- Ti6Li2O13 in C2/m, No. 12: r2SCAN meta-GGA rms atomic displacement of lithium per Cartesian direction at 0 K 0.097 Å, rms atomic displacement of titanium per Cartesian direction at 0 K 0.039 Å, rms atomic displacement of oxygen per Cartesian direction at 0 K 0.057 Å
- GeB2F8 in C2, No. 5: r2SCAN+rVV10 rms atomic displacement of germanium per Cartesian direction at 0 K 0.051 Å, rms atomic displacement of boron per Cartesian direction at 0 K 0.059 Å, rms atomic displacement of fluorine per Cartesian direction at 0 K 0.069 Å
- SnAg2SrSe4 in I222, No. 23: r2SCAN+rVV10 rms atomic displacement of silver per Cartesian direction at 0 K 0.054 Å, rms atomic displacement of strontium per Cartesian direction at 0 K 0.053 Å, rms atomic displacement of tin per Cartesian direction at 0 K 0.040 Å, rms atomic displacement of selenium per Cartesian direction at 0 K 0.048 Å
- CdMg2Se3 in Cc, No. 9: r2SCAN+rVV10 rms atomic displacement of magnesium per Cartesian direction at 0 K 0.061 Å, rms atomic displacement of cadmium per Cartesian direction at 0 K 0.047 Å, rms atomic displacement of selenium per Cartesian direction at 0 K 0.046 Å
- Sr2ScGaS5 in Cmc21: r2SCAN meta-GGA rms atomic displacement of strontium per Cartesian direction at 0 K 0.045 Å, rms atomic displacement of scandium per Cartesian direction at 0 K 0.047 Å, rms atomic displacement of gallium per Cartesian direction at 0 K 0.044 Å, rms atomic displacement of sulfur per Cartesian direction at 0 K 0.052 Å
- AgMnLa2As2O2 in P-4m2, No. 115: r2SCAN meta-GGA rms atomic displacement of lanthanum per Cartesian direction at 0 K 0.034 Å, rms atomic displacement of manganese per Cartesian direction at 0 K 0.047 Å, rms atomic displacement of silver per Cartesian direction at 0 K 0.046 Å, rms atomic displacement of arsenic per Cartesian direction at 0 K 0.045 Å, rms atomic displacement of oxygen per Cartesian direction at 0 K 0.058 Å
- Cd2HgS3 in Cmc21, No. 36: r2SCAN+rVV10 rms atomic displacement of mercury per Cartesian direction at 0 K 0.048 Å, rms atomic displacement of cadmium per Cartesian direction at 0 K 0.048 Å, rms atomic displacement of sulfur per Cartesian direction at 0 K 0.054 Å
- GaMnCa2S5 in Cmc21, No. 36: r2SCAN meta-GGA rms atomic displacement of calcium per Cartesian direction at 0 K 0.055 Å, rms atomic displacement of manganese per Cartesian direction at 0 K 0.047 Å, rms atomic displacement of gallium per Cartesian direction at 0 K 0.044 Å, rms atomic displacement of sulfur per Cartesian direction at 0 K 0.053 Å
- GeMoO4 in I41md, No. 109: r2SCAN+U rms atomic displacement of germanium per Cartesian direction at 0 K 0.033 Å, rms atomic displacement of molybdenum per Cartesian direction at 0 K 0.030 Å, rms atomic displacement of oxygen per Cartesian direction at 0 K 0.051 Å
- epsilon-V4Ag2O11: r2SCAN meta-GGA rms atomic displacement of silver per Cartesian direction at 0 K 0.047 Å, rms atomic displacement of vanadium per Cartesian direction at 0 K 0.040 Å, rms atomic displacement of oxygen per Cartesian direction at 0 K 0.061 Å
- Mo2CaO4 in Fd-3m, No. 227: r2SCAN+U rms atomic displacement of calcium per Cartesian direction at 0 K 0.047 Å, rms atomic displacement of molybdenum per Cartesian direction at 0 K 0.034 Å, rms atomic displacement of oxygen per Cartesian direction at 0 K 0.055 Å
- RhZnSr2O6 in P21/c, No. 14: r2SCAN meta-GGA rms atomic displacement of strontium per Cartesian direction at 0 K 0.042 Å, rms atomic displacement of zinc per Cartesian direction at 0 K 0.041 Å, rms atomic displacement of rhodium per Cartesian direction at 0 K 0.031 Å, rms atomic displacement of oxygen per Cartesian direction at 0 K 0.061 Å
- Ba2IrO6 in P63mc: r2SCAN meta-GGA rms atomic displacement of barium per Cartesian direction at 0 K 0.040 Å, rms atomic displacement of iridium per Cartesian direction at 0 K 0.030 Å, rms atomic displacement of oxygen per Cartesian direction at 0 K 0.064 Å
- AgZnAsS3 in Cc: r2SCAN meta-GGA rms atomic displacement of silver per Cartesian direction at 0 K 0.055 Å, rms atomic displacement of zinc per Cartesian direction at 0 K 0.050 Å, rms atomic displacement of arsenic per Cartesian direction at 0 K 0.044 Å, rms atomic displacement of sulfur per Cartesian direction at 0 K 0.054 Å
- AlBiO3 in Pmc21, No. 26: r2SCAN meta-GGA rms atomic displacement of bismuth per Cartesian direction at 0 K 0.031 Å, rms atomic displacement of aluminum per Cartesian direction at 0 K 0.043 Å, rms atomic displacement of oxygen per Cartesian direction at 0 K 0.055 Å
- Ba2As6O11 in P1: r2SCAN meta-GGA rms atomic displacement of barium per Cartesian direction at 0 K 0.041 Å, rms atomic displacement of arsenic per Cartesian direction at 0 K 0.043 Å, rms atomic displacement of oxygen per Cartesian direction at 0 K 0.068 Å